Calculated properties

aqueous conversion of [V(C2H4O2)(OH)(H2O)4]²⁺ (octahedral, triplet, ligand bound by 1 carboxyl O, protonated at carboxyl O) to [V(C2H3O2)(H2O)5]²⁺ (capped trigonal prismatic, triplet, ligand bound by 2 carboxyl O), balanced by liquid water; ligand, in any protonation state: acetate
functional: PBE0-D3(BJ)/SMD//B3LYP-D4 with no outer waters
remark: not checked against measurements
standard-state Gibbs free energy change (25 °C): 13.5 kJ/mol

OH/H-terminated GaAs(110) (OH on every top Ga, H on every top As), etch step *Ga + *AsH + HF(g) + NH3(g) → *Ga-F + *AsH-H + NH3(g) (HF splitting its H-F bond over Ga and AsH, with NH3 as the proton's relay), 1.35 nm² cell
functional: RPBE//r2SCAN+rVV10
remark: not checked against measurements; other bonds change too; the surface is metastable, as it has a lower form
reverse activation energy from the adsorbed products: 0.20 eV

a shorted capacitor of wurtzite Al0.86Sc0.14N (0001) between Mo-ended MoN(0001) electrodes, 8 cation planes thick, ordered alloy with zigzag chains of the rarer cation, NiAs-type MoN strained to fit the film, abrupt single-domain model
functional: RPBE on r2SCAN+rVV10 geometries
remark: not checked against measurements
out-of-plane internal field E_int in the film (positive if parallel to the polarization): 3.3 MV/cm

amorphous InGaZnO4 of low density (5.24 g/cm³), In atom (neighbours O at 2.02, 2.09, 2.12, 2.19 and 2.21 Å; nearest metal In at 3.17 Å; 4.44 Å from the defect) at an O vacancy holding one H (charge 0; as H on metal; the missing O was bonded to 1 In and 2 Zn; nearest metals Zn at 1.6 Å, Zn at 2.0 Å, In at 2.1 Å, Zn at 3.8 Å and In at 4.0 Å)
functional: DFT (r2SCAN)
remark: a learned potential made the glass; it may ionize in a larger cell; this form is never the stable one in HSE06
local s spin magnetization inside the PAW sphere: 0.005 electrons
atomic p spin population (PAW sphere): 0.000 electrons
on-site d spin population (PAW sphere): 0.001 electrons

fourth intermediate in the aqueous cleavage of the Ge-O bond of GeF3-OSi(OH)3 (a cluster model of a silicate of Ge) by water, 3 further explicit waters, in pure water, associative path; at this point: adduct
functional: ωB97M-V/SMD//B3LYP-D4
Wiberg bond index of the Ge–O bond to the leaving group: 0.25
IAO-derived charge of the germanium center: 1.82 e
IAO partial charge of the leaving oxygen atom: -0.83 e

ordered Hf0.5Zr0.5O2 in Pc, no. 7, pair made of aluminum at the hafnium position and hydrogen at an interstitial site (Al_Hf–H_i), polar orthorhombic phase, Hf and Zr in alternate (001) planes, charge -1, spin 1/2, about C1 symmetry, nucleus: Zr with 7 O at 2.07 to 2.25 Å, 3.54 Å from the atom with the most spin
functional: hybrid DFT (HSE06)
remark: this charge is never the stable one
N↑ − N↓ in the atom's Voronoi cell: 0.023 electrons
integrated s spin density inside the atomic PAW sphere: 0.005 electrons
integrated d spin density inside the atomic PAW sphere: 0.017 electrons

In0.5Ga0.5As (110) surface, bare before adsorption, with 12.3 × 10¹⁴ Cl atoms/cm² adsorbed, removal of one surface atom as InCl3(g), 1.46 nm² cell
functional: rev-vdW-DF2//r2SCAN+rVV10
remark: not checked against measurements; a rebuilt layer, which a real surface needn't reach; an upper bound; the alloy is an ordered stand-in
energy of removal at the most favourable site found, using surface ligands where any are needed: 2.63 eV

β-gallium oxide, pair made of hafnium at the gallium position and the gallium vacancy (HfGa–VGa), on the Ga site with 4 O neighbours at a mean 1.84 Å and the Ga site with 4 O neighbours at a mean 1.84 Å, net spin 2 μB at charge 0 and 1 μB at charge -1
functional: DFT (r2SCAN)
remark: it has rearranged away from the named sites; one charge is never the lowest (negative U); from an extrapolated curve; such barriers missed their lab check, and real ones can be far lower
Marcus barrier for conduction-band electron capture by the 0 charge state: 0.33 eV

baddeleyite (zirconia), pair made of tantalum at the zirconium position and yttrium at the zirconium position (TaZr–YZr), charge +1, spin 1/2, about C1 symmetry, nucleus: O with 1 Ta at 1.91 Å, 1 Zr at 2.22 Å and 1 Y at 2.23 Å, 2.86 Å from the atom with the most spin
functional: r2SCAN on HSE06 geometries
e²qQ/h for ¹⁷O: 0.81 MHz
N↑ − N↓ in the atom's Voronoi cell: 0.039 electrons

otherwise bare Ge(001)-(2×1), reaction SbH* → Sb* + H* (decomposition of an adsorbed fragment; the group's H moves to a surface Ge atom that is three or more bonds from its site) bridging neighbouring atoms of two dimers in one row (Ge and Ge), 2.56 nm² cell
functional: HSE06-D3(BJ)//r2SCAN+rVV10
remark: not checked against measurements
energy of reaction: -0.34 eV

one In adatom on freestanding perfect 1H-WSe2 monolayer with the in-plane lattice expanded by 4% biaxially
functional: HSE06+rVV10 on r2SCAN+rVV10 geometries
remark: not checked against measurements
barrier to cross the sheet from its landing position: 3.46 eV

wurtzite AlN in P63mc, Sc on Al's site next to Ti on Al's site, charge 0, spin 1/2, about Cs symmetry
functional: r2SCAN on HSE06 geometries
total net spin on aluminum atoms: 0.06 electrons
total net spin on nitrogen atoms: 0.10 electrons
total net spin on scandium atoms: 0.05 electrons
total net spin on titanium atoms: 0.79 electrons

Cr-doped layered hexagonal GaN (4.17% of cation sites, layers held flat), stress-free, one quasi-random Ga46Cr2N48 cell
functional: HSE06 on r2SCAN+rVV10 geometries
remark: this method missed its lab check
calculated E_g (counting any defect levels): 2.5 eV

surface reaction HCOOH(ads) → COOH(ads) + H(ads) on Ir(111) precovered with 1.2 ethylcyclopentadienyl groups per nm², 1.61 nm² cell
functional: RPBE//rev-vdW-DF2
remark: the clean surface's cell may differ in width
change in transition-state energy from the clean surface, with both energies relative to the gas: 0.07 eV

gas-phase reaction MoCp2 + SiF(OH)(OSiH3)2 → MoH(OSiF(OSiH3)2)Cp2, second reactant: a molecular model of a silanol beside a fluoride; surface modeled: silica
functional: transition-state theory with Eckart tunneling on ωB97M-V//ωB97X-D3(BJ)
remark: not checked against measurements; needs a change of spin, so may be far slower; another path, which needs no crossing of spins, may set the rate
log₁₀ k_∞ at 100 °C (singlet PES, k_∞ in cm³ molec⁻¹ s⁻¹): -21.1
log₁₀ k_∞ at 200 °C (singlet PES, k_∞ in cm³ molec⁻¹ s⁻¹): -20.4
log₁₀ k_∞ at 300 °C (singlet PES, k_∞ in cm³ molec⁻¹ s⁻¹): -19.8
log₁₀ k_∞ at 400 °C (singlet PES, k_∞ in cm³ molec⁻¹ s⁻¹): -19.4

aqueous Si(OSiH3)(OH)2-OH + H2F3⁻ reaction (Si–O cleavage, SiO2 cluster model), 3 further explicit waters, etchant at 1 mol/L, an alternative to the lowest path found, associative path
functional: LC-ωPBE-D3(BJ)/SMD//B3LYP-D4
remark: this method missed its lab check
Gibbs free energy barrier at 25 °C (largest rise from the reactants or any preceding minimum): 52.9 kJ/mol

H2 on F-precovered Rh(111) (11.9 F/nm²), 1.01 nm² cell
functional: RPBE//rev-vdW-DF2
remark: the same calculation in rev-vdW-DF2 missed its lab check on clean surfaces; it may split as it lands
adsorption energy penalty vs. the clean surface (positive = weaker binding): 0.27 eV

interstitial H in amorphous In2O3 (in cells of 150 atoms)
functional: hybrid DFT (HSE06)
remark: a learned potential made the glass; not checked against measurements; the RPA puts such levels lower in energy; some of its traps are shallow in r2SCAN, and may ionise in a larger cell
σ[ε(+1/-1)], site-to-site: 0.34 eV
transition energy E(+1/-1), standard deviation over sites, after any downhill jump in each charge state: 0.32 eV

the reaction Al(CH3)3* → Al(CH3)2* + CH3* on Al-terminated Al3Ta(110) precovered with 8.6 CH3O per nm², 1.4 nm² cell
functional: rev-vdW-DF2
remark: this method missed its lab check on clean surfaces' barriers; the surface itself rearranges; the layer rearranges into a higher form than its reference, and a lower one may exist; an adsorbed state may be short-lived; the layer has a lower arrangement that the search missed; the saddle has no imaginary mode on a rigid slab; getting through the layer probably has a higher barrier
activation barrier for the back reaction starting from separately adsorbed products: 1.95 eV

HCl-treated α-cristobalite SiO2(101), 4.9 single silanols and 2.5 added HCl per nm², one impact of a neutral 25 eV Ar atom, incident along the normal, on a line that passes 1.64 Å from O 0.3 Å below the top and 1.97 Å from H at the top, slab at 0 K, depths below the host's highest atom, negative above it
functional: r2SCAN molecular dynamics
remark: one trajectory, not a mean
projectile depth after 427.7 fs: -2.57 Å

2nd intermediate of Hf-O scission in HfO2 wet etching (etchant H3PO4, water solvent, cluster model Hf(OH)3-OHf(OH)3), 4 further explicit waters, etchant at 1 mol/L, a path on which the metal first binds the new group; at this point: with the bond whole and a new group other than water on the metal
functional: B3LYP-D4/C-PCM
Hf–O(leaving group) distance: 2.407 Å

Mg-Sn codoped zincblende AlN with 16.7% and 16.7% of the cations replaced, respectively, stress-free, one quasi-random Al32Mg8Sn8N48 cell
functional: r2SCAN+rVV10
effective coordination number around N: 3.8
average bond length l_av of N: 1.940 Å

gaseous pyrimidine
functional: binary-encounter-Bethe (BEB) theory on Hartree-Fock orbitals with an ωB97M-V threshold
remark: not checked against measurements
total electron-impact ionization cross section Q_ion(10 eV): 0.00789 Å²
total electron-impact ionization cross section Q_ion(12 eV): 0.464 Å²

amorphous In-Ga-Zn oxide (In:Ga:Zn = 2:3:1), O atom (bonded to 1 In and 2 Ga; 2.80 Å from the defect) at an O vacancy with one H 2.6 Å away (charge -1; as H on metal; the missing O was bonded to 3 In; the metals nearest to the vacant site are In at 1.5 Å, In at 2.0 Å, In at 2.3 Å, Ga at 3.1 Å and Zn at 3.2 Å)
functional: LAK on r2SCAN geometries
remark: such values missed their lab check; a learned potential made the glass; metals trap two of the electrons, and in HSE06 such forms are almost never as stable as charge +1; the sign means little, as η is near 1
¹⁷O quadrupolar coupling constant C_Q: -4.25 MHz